| crystal | space group | case | method | result |
|---|---|---|---|---|
| MgBe2Te3 | Cc, monoclinic | - | r²SCAN+rVV10 | volume 25.7 A^3/atom |
| La4SiO2 | R-3m, rhombohedral | (11-20) face | r²SCAN+rVV10 | workfunction 2.64 eV |
| V4SiN3 | Cmcm, orthorhombic | - | r2SCAN | r.m.s. velocity on the Fermi surface 1.70 10⁵ m/s; ħω_p,a 2.31 eV; Drude plasma frequency for E ∥ b 1.68 eV; plasma frequency along the c axis 2.08 eV |
| LiMgZr | P4/nmm | - | r2SCAN | plasma frequency anisotropy ωp,mid/ωp,max along the principal axes 1; flat-surface solar absorptance 35 %; light transmittance τv of a layer of thickness 200 nm under daylight illumination 0.00 %; −ε′/ε″ (555 nm) 0.68; reflectance (555 nm) 65 %; reflectance contrast between polarisations at 555 nm 9 points |
| Cu2CdSiS4 | I-42m, tetragonal | - | r²SCANh, of the electrons alone, at long wavelengths | birefringence Δn 0.010; optical index n 2.490 |
| BiScO4 | I41md, tetragonal | - | r2SCAN | bulk modulus B 162 GPa |
| GdTiTaO6 | P312 | temperature: 300 | Boltzmann equation in the hybrid HSE06 | mode-averaged relative phonon linewidth ⟨Γ/ω⟩ (HSE06 + BTE, 300 K) 4.11 %; off-diagonal share of the lattice thermal conductivity at 300 K in an HSE06 BTE calculation 12.35 % |
| Zn2Sn2SbP3 | C2, monoclinic | - | r2SCAN | calculated energy band gap 0.66 eV |
| SnGeO4 | Cmmm, orthorhombic | - | HSE06 | calculated minimum direct band gap 3.05 eV |
| YMoB4 | Pbam, orthorhombic | - | phonons at Γ and the response to a field (r²SCAN) | static permittivity entered in the AMSET transport calculation 35.9; effective phonon energy for polar optical scattering 31 meV |
| InAlO2 | Pna21, orthorhombic | - | Meep, on r²SCAN+rVV10 with the gap of HSE06 | WGP extinction ratio at 365 nm 21.5 dB; TM transmittance of the wire-grid polarizer at 365 nm 69 % |
| Ti3Ta2C4 | P-3m1 | - | r2SCAN | modulus of rigidity (G) 187 GPa; modulus of elasticity in tension 452 GPa |